When SrFe2GeO6 (space group P4/mmm, No. 123) (at 2 gigapascals) is calculated with DFT-PBEsol, the magnetization M is 0.6 μ_B/atom.